First-principles data

Mg4S2SeTe (P-4m2) / PBEsol / hole conductivity effective mass (directional harmonic mean): 0.677 m₀ / G_Hill: 14.88 GPa / Young's modulus (Voigt–Reuss–Hill average): 40.53 GPa / single-crystal elastic constant C11: 76.20 GPa / single-crystal elastic constant C12: 30.31 GPa
ordered Mg0.5Hg0.5S (Pmc21) / SCAN / hole conductivity effective mass (directional harmonic mean): 0.538 m₀
C10H4Cl2N2S (P-1), P = 3 GPa / rVV10 (remark: doubtful) / hole conductivity effective mass (directional harmonic mean): 1.100 m₀
Sr6TeS4Se (C2/m), at 1.5 GPa / SCAN+rVV10 / hole conductivity effective mass (directional harmonic mean): 0.524 m₀
PbGeTeO6 (P312) / TASK / hole conductivity effective mass (directional harmonic mean): 0.685 m₀
ordered Hf0.25Zr0.75O2 (C2/m), with the lattice vectors of HfTi3O8 / r²SCAN (remark: doubtful: a control may not isolate what it is meant to, or may not be quite as described) / hole conductivity effective mass (directional harmonic mean): 1.665 m₀
Mg2Pb3S3Se2 (Imm2) / r²SCAN+D3(BJ) / hole conductivity effective mass (directional harmonic mean): 0.262 m₀
MgBa2Se2F2 (P-4m2) / PBEsol (remark: doubtful) / hole conductivity effective mass (directional harmonic mean): 1.033 m₀
ordered Ga0.75Al0.25Te0.25Se0.75 (P3m1), P = 3 GPa / r²SCAN+D3(BJ) / hole conductivity effective mass (directional harmonic mean): 0.276 m₀
ordered PbHgS1.5Te0.5 (Amm2) / r²SCAN / hole conductivity effective mass (directional harmonic mean): 1.080 m₀
Cu2AlBO4 (I-4) / AK13 (remark: doubtful) / hole conductivity effective mass (directional harmonic mean): 5.725 m₀
sulvanite NbCu3S4 / optB88-vdW / hole conductivity effective mass (directional harmonic mean): 0.774 m₀